First-principles data

r2SCAN+rVV10 predicts that Fr2RbTaTe4 (I-42m) has a convex hull distance ΔE_hull of 13 meV per atom, a theoretical density of 5.44 g/cm3 and an E_form (SOC) of -0.927 eV/atom.
r2SCAN predicts that Cs₂NaAu₃(CN)₆ (P6₃/mmc) has a convex hull distance ΔE_hull of 104 meV per atom, a cohesive energy E_c of 4.98 eV/atom, a theoretical density of 4.44 g/cm3 and an E_form (SOC) of -0.140 eV/atom.